Calculated properties

C$_3$HfTi$_2$ [No. 12], +2% axial strain along [100] at fixed cross-section; PET-MAD-S 1.6 (machine-learned potential); strain energy E$_s$ 5.930 meV per atom; uniaxial stress (tension positive) 8.611 GPa
ordered Hf$_{0.25}$Zr$_{0.75}$Se$_2$ [No. 111]; DFT-PBE; formation enthalpy -1.1 eV/atom